{"formula": "ZnInGaO4", "sg": "#160", "case": "Ti at the In position, modeled as ordered, q = +1 defects at 1E20/cm³, no phonon scattering by electrons or holes", "xc": "r²SCAN + T-matrix and Boltzmann transport", "remark": "this method missed its lab check on dopants that give free carriers; the defect's scattering is probably a little low; the real, disordered material conducts heat much less well", "mean phonon-defect scattering rate from the force-constant change alone (1.5 THz) [ns⁻¹]": 0.59}
{"formula": "beta-Ga2O3", "sg": "C2/m", "case": "Br on O's site, threefold (two octahedral Ga neighbors) O site, charge +1, no free-carrier scattering, 1e20 defects/cm³", "xc": "HSE06 (partly with r²SCAN force constants) + T-matrix and Boltzmann transport", "remark": "the same calculation in r2SCAN missed its lab check on dopants that give free carriers; the defect's scattering is probably a little low", "mean phonon-defect scattering rate from the force-constant change alone (1.5 THz) [ns⁻¹]": 2.6, "mean phonon-defect scattering rate from the force-constant change alone (2 THz) [ns⁻¹]": 17, "mean phonon-defect scattering rate from the force-constant change alone (3 THz) [ns⁻¹]": 66, "mean phonon-defect scattering rate from the force-constant change alone (4 THz) [ns⁻¹]": 88, "mean phonon-defect scattering rate from the force-constant change alone (6 THz) [ns⁻¹]": 86}
{"formula": "bixbyite In2O3", "sg": "#206", "case": "Se at the O position, 1E20 defects/cm3 of charge +4, Se shifted off its lattice site (interstitial-like, adjacent vacancy), phonon scattering by carriers not included", "xc": "r²SCAN + T-matrix and Boltzmann transport", "remark": "this method missed its lab check on dopants that give free carriers; the defect's scattering is probably a little low", "mean phonon-defect scattering rate from the force-constant change alone (0.5 THz) [ns⁻¹]": 0.38, "mean phonon-defect scattering rate from the force-constant change alone (1 THz) [ns⁻¹]": 7.8, "mean phonon-defect scattering rate from the force-constant change alone (1.5 THz) [ns⁻¹]": 73, "mean phonon-defect scattering rate from the force-constant change alone (2 THz) [ns⁻¹]": 200, "mean phonon-defect scattering rate from the force-constant change alone (3 THz) [ns⁻¹]": 190, "mean phonon-defect scattering rate from the force-constant change alone (4 THz) [ns⁻¹]": 170}
{"formula": "zinc-blende GaP", "case": "B at an interstitial site, 1E20 defects/cc, defect charge +1, free-carrier scattering off", "xc": "r²SCAN + T-matrix and Boltzmann transport", "remark": "this method missed its lab check on dopants that give free carriers; the defect's scattering is probably a little low", "mean phonon-defect scattering rate from the force-constant change alone (0.5 THz) [ns⁻¹]": 0.097, "mean phonon-defect scattering rate from the force-constant change alone (1 THz) [ns⁻¹]": 2.6, "mean phonon-defect scattering rate from the force-constant change alone (1.5 THz) [ns⁻¹]": 89, "mean phonon-defect scattering rate from the force-constant change alone (2 THz) [ns⁻¹]": 77, "mean phonon-defect scattering rate from the force-constant change alone (3 THz) [ns⁻¹]": 67}
{"formula": "4H-SiC", "case": "Cd at the Si position, 4H phase, 1×10²⁰ defects/cm³ on Si h sites, +1 charge state, spin moment 3 μB each, excluding scattering by free carriers", "xc": "HSE06 (partly with r²SCAN force constants) + T-matrix and Boltzmann transport", "remark": "the same calculation in r2SCAN missed its lab check on dopants that give free carriers; the defect's scattering is probably a little low; leaves out scattering by the defect's spin or reorientation; from a small supercell, whose images affect the defect strongly", "mean phonon-defect scattering rate from the force-constant change alone (2 THz) [ns⁻¹]": 0.35, "mean phonon-defect scattering rate from the force-constant change alone (3 THz) [ns⁻¹]": 1.9, "mean phonon-defect scattering rate from the force-constant change alone (4 THz) [ns⁻¹]": 6.9, "mean phonon-defect scattering rate from the force-constant change alone (6 THz) [ns⁻¹]": 100, "mean phonon-defect scattering rate from the force-constant change alone (8 THz) [ns⁻¹]": 130, "mean phonon-defect scattering rate from the force-constant change alone (12 THz) [ns⁻¹]": 85}